Computed values

1. Hf2CoAu intermetallic in #11, (001) slab, d_slab = 12.2 Å: HSE06 (remark: doubtful: it includes the strain energy of another functional's geometry) surface energy 1.7 J/m2
2. TaSrNO2 in #26: r2SCAN lattice parameter a 3.980 Å, cell parameter along the b axis 5.785 Å, unit-cell edge length c 5.776 Å, density 7.856 g/cc, average distance from each atom to its closest neighbor 2.093 Å, average distance from Sr to its 12 nearest neighbors 2.870 Å
3. Cu2GeSTe2 in #8: HSE06 mean density of states in a window of roughly ±0.4 eV centred on E_F 0.193 states/eV per atom
4. V3Co in Pm-3n, Ge substituting for V, 1 in 24: PBEsol mean density of states in a window of roughly ±0.4 eV centred on E_F 1.001 states/eV per atom